Simulation summary

formula, space group, case, functional, result
Ti2C, "Cmcm, no. 63", -, SCAN, density of states within about 0.2 eV of the Fermi level 0.474 states/eV per atom
Sn2GeSi2, "R-3m, no. 166", "biaxial ε∥ = -0.8%, (0001) plane", r²SCAN, "density of states within about 0.2 eV of the Fermi level 0.104 states/eV per atom; energy relative to the unstrained cell 1.459 meV/atom; mean in-plane stress, positive in tension -1.079 GPa"